First-principles data

According to PET-OMAD-S (machine-learned potential), Al₅InAs₄Sb₂ in P3m1 has a lowest q = 0 optical phonon frequency ν_opt (minus sign if imaginary) of 30.05 cm^-1.

According to DFT-LDA, Al₂CuPt₂Ru in P-4m2 has a computed electronic band gap of 0.00 eV.

According to HSE, Ir₂BaBP in I4mm has a computed electronic band gap of 0.00 eV.

At the GGA-PBEsol level, SnHf₂ in I4/mmm (remark: without LO-TO splitting) shows a highest optical phonon frequency at Γ of 153 cm^-1.